Computed values

| Formula | Symmetry | System | Theory | Remark | Result |
|---|---|---|---|---|---|
| Ba1 F6 O4 Zr3 | Fm-3m, #225 | - | HSE | - | electronic permittivity 3.37; refractive index 1.84; birefringence 0.000; reflectance below the gap 0.087; electronic polarisability 17.7 Å³ per formula unit |
| C₂H₈Cl₂MnN₄O₂ | Iba2, #45 | - | r²SCAN+rVV10 | without LO-TO splitting | top optical phonon 3630 cm-1 |
| Ba3 O1 Sb2 | Pbam, #55 | - | r²SCAN+rVV10 | - | highest phonon frequency 347 cm-1; mean phonon frequency 118 cm-1; Debye temperature of the mean phonon frequency 226 K; widest phonon gap 42 cm-1; zero point energy 21.9 meV/atom; isochoric specific heat at 298 K 0.215 J/(g K) |
| Sr6Te3SeS2 | C2/m | at 300 K | r²SCAN+rVV10 | - | frequency below which heat is carried in 100 nm grains (50%) 58 cm-1; frequency below which heat is carried in 100 nm grains (90%) 108 cm-1 |
| Ag4 Ge2 Hg1 S7 | Cc, #9 | - | r²SCAN | - | static permittivity 13.4 |
| farringtonite magnesium phosphate | P2₁/c, #14 | - | r²SCAN | - | vibrational free energy (50 K) 93 meV/atom; vibrational free energy (100 K) 93 meV/atom; vibrational free energy (200 K) 87 meV/atom; vibrational free energy (298 K) 75 meV/atom; vibrational free energy (600 K) 8 meV/atom; vibrational free energy (1000 K) -133 meV/atom |
| Ag2 Ca1 S4 Sn1 | I-42m, #121 | - | r²SCAN + spin-orbit coupling | - | undoped conductivity over relaxation time (900 K) 0.0014 ×10¹⁸ per Ω m s |
| Ag2 Ba1 F2 Se2 Sr1 | P4mm, #99 | mobile electrons | r²SCAN + spin-orbit coupling | - | Seebeck coefficient at 600 K (doping 1e+18 per cm³) -442 μV/K; Seebeck coefficient at 600 K (doping 1e+19 per cm³) -249 μV/K; Seebeck coefficient at 600 K (doping 1e+20 per cm³) -93 μV/K |
| Sr5(PO4)3F | P63/m | holes | r²SCAN + spin-orbit coupling | The holes are so heavy that they may hop rather than move in bands, which the calculation assumes | Seebeck coefficient at 900 K (doping 1e+18 per cm³) 843 μV/K; Seebeck coefficient at 900 K (doping 1e+19 per cm³) 645 μV/K; Seebeck coefficient at 900 K (doping 1e+20 per cm³) 446 μV/K; Seebeck coefficient at 900 K (doping 1e+21 per cm³) 247 μV/K |
| AuSeO3 | P-1 | electrons | r²SCAN + spin-orbit coupling | The undoped crystal's own electrons and holes change the coefficient by 10 μV/K or more up to 10¹⁸ per cm³ at 900 K, and the second set's often at heavier doping and lower temperature too. Those values hang on the gap, and on giving electrons and holes the same relaxation time. r2SCAN usually makes a gap too narrow. HSE06 gives these bands a gap of 2.17 eV | Seebeck coefficient at 900 K (doping 1e+18 per cm³) -505 μV/K; Seebeck coefficient at 900 K (doping 1e+19 per cm³) -586 μV/K; Seebeck coefficient at 900 K (doping 1e+20 per cm³) -393 μV/K; Seebeck coefficient at 900 K (doping 1e+21 per cm³) -194 μV/K |
| NaLiSe | Pnma | - | r²SCAN | - | electronic permittivity 4.15; ionic permittivity 5.31; refractive index 2.04; birefringence 0.016; reflectance below the gap 0.117; electronic polarisability 7.15 Å³ per formula unit |
| YMgAlS4 | Imma | at 600 K | r²SCAN | - | lattice thermal conductivity (a) 3.2 W/(m K); lattice thermal conductivity (b) 3.5 W/(m K); lattice thermal conductivity (c) 2.9 W/(m K) |
| RhS2 | Pa-3 | - | r²SCAN | - | rms displacement along one axis at 298 K (Rh) 0.074 Å; rms displacement along one axis at 298 K (S) 0.077 Å |
| Ca4 P8 Sr1 | C2/m, #12 | - | r²SCAN | - | electronic permittivity 8.28; ionic permittivity 6.80; refractive index 2.88; birefringence 0.095; reflectance below the gap 0.234; electronic polarisability 50.8 Å³ per formula unit |
| Ge1 O5 Sr3 | P4/ncc, #130 | - | r²SCAN | - | static permittivity 13.0 |
| B2 Ba1 Mg2 O6 | P-1, #2 | - | r²SCAN | - | electronic permittivity 2.61; ionic permittivity 6.11; refractive index 1.62; birefringence 0.071; reflectance below the gap 0.055; electronic polarisability 12.6 Å³ per formula unit |
| potarite (PdHg) | P4/mmm | - | r²SCAN | - | rms displacement along one axis at 0 K (Pd) 0.041 Å; rms displacement along one axis at 0 K (Hg) 0.034 Å |
| Cd3 S2 Te1 | Fdd2, #43 | - | r²SCAN+rVV10 and r²SCAN | - | elastic constant (C11) 79.0 GPa; elastic constant (C12) 35.2 GPa; elastic constant (C13) 49.4 GPa; elastic constant (C22) 80.1 GPa; elastic constant (C23) 49.3 GPa; elastic constant (C33) 65.9 GPa |
| In2 S1 Te2 | Imm2, #44 | - | r²SCAN + spin-orbit coupling | - | undoped Seebeck coefficient (900 K) -492 μV/K |
| Al4 O8 Si1 | C2/m, #12 | 600 K | r²SCAN | - | median speed (heat carriers along the best direction) 4.1 km/s; median lifetime (heat carriers along the best direction) 2.1 ps |
| Ti3Pt4Sb4 | I-42m | at 600 K | r²SCAN | - | lattice thermal conductivity within one 100 nm grain (a) 3.6 W/(m K); lattice thermal conductivity within one 100 nm grain (b) 3.6 W/(m K); lattice thermal conductivity within one 100 nm grain (c) 3.2 W/(m K) |
| Be3 K4 O5 | C2/c, #15 | mobile electrons | r²SCAN + spin-orbit coupling | - | highest power factor over relaxation time (300 K) 3.0 ×10¹⁰ W/(m K² s); highest power factor over relaxation time (600 K) 8.0 ×10¹⁰ W/(m K² s); highest power factor over relaxation time (900 K) 16 ×10¹⁰ W/(m K² s) |
| K2SO3 | P-3m1 | holes | r²SCAN + spin-orbit coupling | The holes are so heavy that they may hop rather than move in bands, which the calculation assumes | Seebeck coefficient at 600 K (doping 1e+18 per cm³) 821 μV/K; Seebeck coefficient at 600 K (doping 1e+19 per cm³) 622 μV/K; Seebeck coefficient at 600 K (doping 1e+20 per cm³) 424 μV/K; Seebeck coefficient at 600 K (doping 1e+21 per cm³) 229 μV/K |
| NaAlP2S6 | Fdd2 | electrons | r²SCAN + spin-orbit coupling | - | Seebeck coefficient at 600 K (doping 1e+18 per cm³) -616 μV/K; Seebeck coefficient at 600 K (doping 1e+19 per cm³) -418 μV/K; Seebeck coefficient at 600 K (doping 1e+20 per cm³) -225 μV/K; Seebeck coefficient at 600 K (doping 1e+21 per cm³) -61 μV/K |